Computed values

CCSD(T)//ωB97X-D3(BJ) run on unimolecular decomposition of SnHCl3(g) to SnCl3(g) and H(g) (remark: not checked against measurements) finished: bond dissociation energy at 0 K = 2.99 eV
CCSD(T)//ωB97X-D3(BJ) run on unimolecular decomposition of PtCl3(g) to PtCl2(g) and Cl(g) (remark: not checked against measurements) finished: bond dissociation energy at 0 K = 1.80 eV
CCSD(T)//ωB97X-D3(BJ) run on unimolecular decomposition of NbF2Cl2(g) to NbF2Cl(g) and Cl(g) (remark: not checked against measurements) finished: bond dissociation energy at 0 K = 4.05 eV
ωB97M-V//ωB97X-D3(BJ) run on gas-phase dissociation iPrCpH → C5H5 (SMILES [C]1=CC=CC1) + iPr, parent molecule: 1-isopropylcyclopentadiene (remark: not checked against measurements) finished: bond dissociation energy at 0 K = 4.47 eV
ωB97M-V//ωB97X-D3(BJ) run on the gas-phase dissociation SiCl(OH) → Si(OH) + Cl (remark: not checked against measurements) finished: bond dissociation energy at 0 K = 4.74 eV
ωB97M-V//ωB97X-D3(BJ) run on gas-phase dissociation GeH2(iPr) → GeH(iPr) + H (remark: not checked against measurements) finished: bond dissociation energy at 0 K = 2.34 eV
B2GP-PLYP-D3(BJ)//ωB97X-D3(BJ) run on unimolecular decomposition of POCl(g) to PCl(g) and O(g) (remark: not checked against measurements) finished: bond dissociation energy at 0 K = 6.43 eV
ωB97M-V//ωB97X-D3(BJ) run on gas-phase homolysis Sr(C3H5) → Sr + C3H5• (allyl) (remark: not checked against measurements) finished: bond dissociation energy at 0 K = 1.45 eV
ωB97M-V//ωB97X-D3(BJ) run on gas-phase dissociation Sn(NMe2)3 → Sn(NMe2)2 + NMe2 (remark: not checked against measurements) finished: bond dissociation energy at 0 K = 0.78 eV
r2SCAN-D4//ωB97X-D3(BJ) run on gas-phase dissociation SiH2Me2 → SiHMe2 + H (remark: not checked against measurements) finished: bond dissociation energy at 0 K = 3.78 eV
r2SCAN-D4//ωB97X-D3(BJ) run on the gas-phase dissociation CBr3I → CBr2I + Br (remark: not checked against measurements) finished: bond dissociation energy at 0 K = 2.06 eV
r2SCAN-D4//ωB97X-D3(BJ) run on gas-phase dissociation Ni(dmap) → Ni + dmap, dmap: 1-dimethylamino-2-propoxo (remark: not checked against measurements; the double hybrid and the other functionals disagree; an electronic state is unsure) finished: bond dissociation energy at 0 K = 3.55 eV
PBE0-D3(BJ)//ωB97X-D3(BJ) run on gas-phase dissociation TiCl2(NEt2) → TiCl2 + NEt2 (remark: not checked against measurements) finished: bond dissociation energy at 0 K = 3.35 eV
r2SCAN-D4//ωB97X-D3(BJ) run on reaction CF3CF2CH3(g) → C2F5(g) + CH3(g), parent molecule: 1,1,1,2,2-pentafluoropropane (remark: not checked against measurements) finished: bond dissociation energy at 0 K = 3.87 eV
ωB97M-V//ωB97X-D3(BJ) run on gas-phase dissociation Ge(OH)(dmamp) → Ge(dmamp) + OH, dmamp: 1-dimethylamino-2-methyl-2-propoxo (remark: not checked against measurements) finished: bond dissociation energy at 0 K = 4.47 eV
ωB97M-V//ωB97X-D3(BJ) run on the gas-phase dissociation PO2Br → PO2 + Br (remark: not checked against measurements) finished: bond dissociation energy at 0 K = 2.76 eV